{"compound": "H interstitial in an amorphous Sn-Zn mixed oxide (Sn:Zn = 1:1 by moles of metal)", "system": "number of atoms: 155, sample index: 5", "method": "DFT (r2SCAN)", "remark": "a learned potential made the glass; not checked against measurements", "E_mean over all O sites − E_min (lowest found), charge state +1 [eV]": 0.76, "root-mean-square deviation of the site energy from its mean over all O sites, q = +1 [eV]": 0.38}